Simulation summary

Crystal; Space group; Case; Functional; Remark; WF [eV]
(110) PdRhTi4 surface; #123; 8.6 Å film; r2SCAN; -; 4.1
(110) AgAuCuIn3 surface; #12; 14.1 Å film; HSE06; -; 4.2
CaHg2; P6/mmm; (11-20) surface, 4.9 Å film; BLYP; -; 2.1
(110) GeOZr3 surface; #63; 6.7 Å film; r2SCAN; -; 3.5
(110) CuMgPdZr surface; #216; 13.6 Å film; LDA; -; 4.0
(110) Al4CoRh5 surface; #123; 4.2 Å film; PBEsol; -; 4.9
CoPtSe4; #10; sheet, 3 layers; HSE06; -; 5.9
(101) Al5Rh4Ru surface; #123; 11.7 Å film; vdW-DF-cx; -; 4.1
CuHfSi2; -; (100) film, about 7 Å thick; LDA; -; 4.6
Ni2PdPt; -; (11-20) film, about 8 Å thick, with Zn for the outermost Pd; PBEsol; -; 4.8
HfGeTe; -; (100) film, about 10 Å thick, with Si for the outermost Ge; PBEsol; -; 4.4
ScZrIn; P63/mmc; (10-10) surface, 8.6 Å film; rev-vdW-DF2; -; 3.8
STa2; #129; sheet, 2 layers; HSE06+D3(BJ); -; 3.8
(110) PtV2 surface; #139; 9.3 Å film; HSE12; -; 4.3
(001) IrRu5Ti6 surface; #71; 12.9 Å film; r2SCAN+SOC; -; 4.6
Nb5Au; Cmmm; (100) surface, 6.9 Å film; LDA; -; 4.7
(001) Ag5Au6In surface; #71; 6.1 Å film; HSE06; doubtful; 4.6
ZrNb2WN4; P3m1; (11-20) surface, 7.4 Å film; HSE06; -; 3.9
In2AlTe4; I-42m; (101) surface, 17.0 Å film; PBEsol; -; 4.8
(110) CoIr2Ru surface; #123; 3.8 Å film; r2SCAN; doubtful; 5.1
(10-10) NiPdSn surface; #189; 18.4 Å film; SG4; -; 4.6
(001) Al2NiTi surface; #63; 15.6 Å film; PBEsol; -; 4.1
(11-20) AgAu2GaSc4 surface; #166; 4.7 Å film; r2SCAN; -; 3.8
(11-20) Ni3PtSc4 surface; #166; 8.9 Å film; HSE06; -; 3.5
GaAl2PAs2; Immm; (100) surface, 5.4 Å film; vdW-DF3-opt2; -; 4.9
(110) Al4Ir2NiPt surface; #99; 10.4 Å film; MS-PBEl; -; 4.9
(100) OSU surface; #129; 3.7 Å film; PBEsol+SOC; doubtful; 4.3
(101) Mg5Y surface; #123; 13.3 Å film; r2SCAN; -; 3.6
V2W; P63/mmc; (10-10) surface, 8.5 Å film; HSE06; -; 4.5
(010) KN4Rb surface; #12; 6.7 Å film; LDA; -; 1.7
(100) Ni2PdTi2 surface; #127; 13.5 Å film; TM; -; 4.1
(110) InMnTi2 surface; #123; 6.4 Å film; r2SCAN+rVV10; -; 4.7